Simulation summary

Pd2Au8InSn [P-1]
functional: BEEF-vdW
ΔEf: -0.1 eV per atom

Nb2Tl [I4/mmm]
functional: MS1
ΔEf: 0.1 eV per atom

Pt3Au [P4/mmm]
functional: SevenNet-l3i5 (machine-learned potential)
ΔEf: 0.0 eV per atom

RaIn2Br6 [R3]
functional: rVV10
ΔEf: -1.4 eV per atom

Ga2Al5P4As3 [R3m]
functional: PET-MAD-S 1.6 (machine-learned potential)
ΔEf: -0.6 eV per atom

CdAu2La [#225]
functional: DFT (PBEsol)
ΔEf: -0.6 eV per atom

MoTiCSi [#25]
functional: HSE06 hybrid DFT
ΔEf: -0.2 eV per atom

HgCd2Mg2Te5 [#160]
functional: DFT-LDA
remark: doubtful: it includes the strain energy of another functional's geometry
ΔEf: -0.5 eV per atom

AlInPSb [#17]
functional: HSE06 hybrid DFT
ΔEf: -0.3 eV per atom

SnHgLi2SeTe3 [#8]
functional: DFT (PBEsol)
ΔEf: -0.5 eV per atom

BeZnTe2 [Pmc21]
functional: HSE06 hybrid DFT
remark: doubtful: it includes the strain energy of another functional's geometry
ΔEf: -0.5 eV per atom

Mg5HgS3Se3 [#156]
functional: r2SCAN meta-GGA
ΔEf: -1.3 eV per atom

TiNbZrN3 [#182]
functional: r2SCAN meta-GGA
ΔEf: -1.4 eV per atom

Cd2SrH6 [#162]
functional: PET-OMat-S+D3(BJ) (machine-learned potential)
ΔEf: 0.0 eV per atom

Zn2Hg2BeTe5 [#160]
functional: r2SCAN+SOC
remark: doubtful: it includes the strain energy of another functional's geometry
ΔEf: -0.4 eV per atom

SnAs2S2Te2 [#160]
functional: rVV10
ΔEf: -0.1 eV per atom